Calculated properties

When Ra<sub>2</sub>Cu(PO<sub>4</sub>)<sub>2</sub> in C2/m is calculated with HSE, the calculated bandgap energy is 4.15 eV.
We ran HSE on Rb3ThF7 in Cm and found that its calculated bandgap energy is 8.02 eV.
We ran HSE on CsInSe<sub>2</sub> in C2/c and found that its calculated bandgap energy is 2.71 eV. Measurements on CsInSe2 (phase not stated) find a band gap of 2.81 eV.
When Li3Rh2IrO6 in C2/m is calculated with HSE, the calculated bandgap energy is 2.96 eV.
When VWRu in P4/nmm is calculated with r²SCAN, the calculated bandgap energy is 0.00 eV.
When AgTiO(AsO<sub>4</sub>) in C2/c is calculated with r²SCAN, the calculated bandgap energy is 1.80 eV.
We ran HSE on LaNiNpO<sub>6</sub> in P-31c and found that its calculated bandgap energy is 2.52 eV.
When YAg<sub>3</sub>Se<sub>3</sub> in R-3 is calculated with HSE, the calculated bandgap energy is 1.61 eV.
When Zr<sub>2</sub>TiTe<sub>4</sub> in C2/m is calculated with r²SCAN+rVV10, the calculated bandgap energy is 0.00 eV.
When Na<sub>6</sub>P<sub>4</sub>O<sub>10</sub>·4H<sub>2</sub>O in P-1 is calculated with HSE, the calculated bandgap energy is 4.96 eV.
When Y3AsO6 in Cmc21 is calculated with HSE, the calculated bandgap energy is 4.11 eV.
When Rb<sub>3</sub>PaU<sub>2</sub>Te<sub>6</sub> in C2/m is calculated with HSE, the calculated bandgap energy is 0.00 eV.
We ran r²SCAN on Ca<sub>2</sub>Ag<sub>5</sub>Al<sub>5</sub> in Pmmm and found that its calculated bandgap energy is 0.00 eV.
We ran HSE on HfO<sub>2</sub> in Pmn2<sub>1</sub> and found that its calculated bandgap energy is 5.47 eV. As measured, HfO2 (phase not stated) has a band gap of 5.6 eV (approximate, gate dielectric).
We ran r²SCAN+rVV10 on Ba<sub>2</sub>Ag<sub>4</sub>GeSb<sub>3</sub> in P-4m2 and found that its calculated bandgap energy is 0.00 eV.
When Na<sub>2</sub>Ni(SeO<sub>4</sub>)<sub>2</sub>·2H<sub>2</sub>O in P-1 is calculated with HSE, the calculated bandgap energy is 5.31 eV.
When KTbP<sub>4</sub>O<sub>12</sub> in P2<sub>1</sub> is calculated with r²SCAN (remark: 4f levels left out), the calculated bandgap energy is 6.24 eV.
When Tl2CrU2S6 in C2/m is calculated with HSE, the calculated bandgap energy is 0.50 eV.
When Li<sub>2</sub>Ni<sub>2</sub>PdO<sub>6</sub> in C2/m is calculated with r²SCAN+U, the calculated bandgap energy is 0.69 eV.
When CdSbO2F in P21/m is calculated with HSE, the calculated bandgap energy is 3.25 eV.
When C<sub>4</sub>H<sub>12</sub>N<sub>6</sub> in P2<sub>1</sub>/c is calculated with HSE, the calculated bandgap energy is 5.94 eV.
When SnVS<sub>2</sub> in R-3m is calculated with r²SCAN, the calculated bandgap energy is 0.00 eV.
When CsAuI<sub>6</sub> in P-1 is calculated with HSE, the calculated bandgap energy is 1.36 eV.
When Tl<sub>2</sub>SrMnCl<sub>6</sub> in R-3 is calculated with HSE, the calculated bandgap energy is 5.01 eV.
When Hg2Mo2TeO9 in P21/c is calculated with HSE, the calculated bandgap energy is 2.93 eV.
When Rb<sub>2</sub>MgZnCl<sub>6</sub> in R-3m is calculated with HSE, the calculated bandgap energy is 5.07 eV.
When CsFeRuAs<sub>2</sub> in I-4m2 is calculated with HSE, the calculated bandgap energy is 0.00 eV.
When Pb2Tb2O7 in Fd-3m is calculated with HSE (remark: 4f levels left out), the calculated bandgap energy is 2.29 eV.
When Y<sub>8</sub>Ge<sub>5</sub>Bi in I-4 is calculated with r²SCAN, the calculated bandgap energy is 0.00 eV.
When YbGa<sub>6</sub> in P4/nbm is calculated with r²SCAN, the calculated bandgap energy is 0.00 eV.
When TlO(OH) in Pmn21 is calculated with HSE, the calculated bandgap energy is 1.17 eV.
When CsLaS<sub>2</sub> in R-3m is calculated with GW (G0W0@r²SCAN), the calculated bandgap energy is 3.87 eV.